Simulation summary

Calculations on a surface Co atom (bonded to H and 9 Co; level with the adsorbate-free surface's top heavy atom; one of 2 alike) beside the adsorbed product of the step EtSH → SEt* + H* (EtSH dissociates at a bond to H) on adsorbate-free Co (0001) facet (areal coverage of 1.19 per square nanometer) with r2SCAN ΔSCF on r2SCAN+rVV10 geometries (remark: its lab check passed, but had no case like this; the product may have lower forms; about the mean of a spin-split line) yield a binding energy offset of the cobalt 2p3/2 photoemission peak from the substrate's own peak of -0.06 eV, an initial-state term of ΔEB(Co 2p3/2) relative to the substrate line of -0.09 eV and a Co 2p3/2 core-level shift from the substrate line (final-state part only) of 0.03 eV.